DFT results

Calculations on tetragonal Zn2TiMnO6 in P4/mmm, #123 with PET-OMat-S (machine-learned potential) (remark: not the ground state) yield a softest optical mode frequency at q = 0 (negative if unstable) of -237.6 cm^-1.